Computed values

| formula | space group | theory | calculated density [g/cm^3] | energy above the lowest-energy combination of other phases [meV per atom] | energy of cohesion [eV/atom] | total density of states (TDOS) at EF [per eV per atom] |
|---|---|---|---|---|---|---|
| AlRe | Pm-3m, cubic | r2SCAN | 12.60 | 351 | 5.57 | 1.03 |